Simulation summary

- thermally activated atomic layer deposition of Rh on rhodium (111) from (η⁵-C5H5)Rh(1,5-COD), CH₃CH₂I and H₂ dosed in that order, doses: 10 Pa for 2 s then 100 Pa for 10 s then 100 Pa for 10 s, with 5 s purges, cod: 1,5-cyclooctadiene: a mean-field microkinetic model on r²SCAN+rVV10//rev-vdW-DF2 (worse than guessing on published processes) (remark: this model missed its lab check; the model has no sink for the precursor's carbon, so any that stays limits growth; the slab's lower magnetic state isn't used; self-limited growth; the cycles swing, perhaps falsely, and their mean is taken) net Rh growth per cycle at 200 °C 0.17 atoms/nm²